Computed values

Formula, Space group, System, Method, Defect formation enthalpy ΔHf [eV]
Mn5Sr5O13, "P4/m, #83", "neutral manganese vacancy (VMn), μ_Mn at the Mn-rich limit", r2SCAN+U, 5.76
PtMg2Ca, "Cmcm, #63", "neutral magnesium vacancy (VMg), μ_Mg at the Mg-rich limit", r2SCAN, 1.43
Al4NiZnO8, "R3m, #160", "neutral oxygen vacancy (VO), μ_O at the O-rich limit", r2SCAN, 5.28
SnMgCu2Te4, "I-42m, #121", "neutral tellurium vacancy (VTe), μ_Te at the Te-rich limit", r2SCAN+rVV10, 1.96
defect chalcopyrite cadmium selenogallate, -, "neutral gallium vacancy (VGa), μ_Ga at the Ga-rich limit", r2SCAN+rVV10, 3.79
Ir3Co5, "C2/c, #15", "neutral iridium vacancy (VIr), μ_Ir at the Ir-rich limit", r2SCAN, 1.77
CoMnCrSi, "F-43m, #216", "neutral cobalt vacancy (VCo), μ_Co at the Co-rich limit", r2SCAN, 0.56
TiAlFeO5, "C2/m, #12", "neutral oxygen vacancy (VO), μ_O at the O-rich limit", r2SCAN+U, 3.79
Mg2Cd2TeSe3, C2, "neutral Cd vacancy, Cd-rich", r2SCAN+rVV10, 3.58
wurtz-stannite GaCd2AgS4, -, "neutral sulfur vacancy (VS), μ_S at the S-rich limit", r2SCAN+rVV10, 2.54
MoYN3, "Pna2_1, #33", "neutral nitrogen vacancy (VN), μ_N at the N-rich limit", r2SCAN, 1.68
Hf5YN4, "C2/m, #12", "neutral nitrogen vacancy (VN), μ_N at the N-rich limit", r2SCAN, 4.16
PrGaO3, Pnma, "neutral O vacancy, O-rich", HSE06, 5.49
CaAu6Al4, P-6m2, "neutral Al vacancy, Al-rich", r2SCAN, 1.18
calcium zirconium borate, "R-3, #148", "neutral calcium vacancy (VCa), μ_Ca at the Ca-rich limit", r2SCAN, 11.66
PtCa2N2, "Immm, #71", "neutral nitrogen vacancy (VN), μ_N at the N-rich limit", r2SCAN, 1.54